crystal & system & method & remark & Bader charge of Si (ground state) [e] & Bader charge of Si (with the core hole, counting its charge) [e] & adsorbate's gain of Bader electrons with the core hole (which overstates the charge transfer) \\
\hline
β-Si$_3$N$_4$(0001) (6.0 NH$_2$/nm², 6.0 NH/nm²) & Si atom (in F2Si; bonded to 2 F, and to N and Si of the surface) of reacted SiF2 (turned into F2H2NSi (with NH2 from the slab, on Si)), 0.67 nm⁻² coverage & r2SCAN on r2SCAN+rVV10 geometries & other products may be lower & 2.10 & 2.05 & 0.82 \\